Computed values

At the a collision-limit estimate on PBE0-D3(BJ) level, the gas-phase reaction YCl2(OMe) → YCl2 + OMe (remark: not checked against measurements) shows a log10 of an upper bound on the high-pressure rate constant in s⁻¹ (200 °C) of -34.4, a log10 of an upper bound on the high-pressure rate constant in s⁻¹ (300 °C) of -25.3 and a log10 of an upper bound on the high-pressure rate constant in s⁻¹ (400 °C) of -18.9.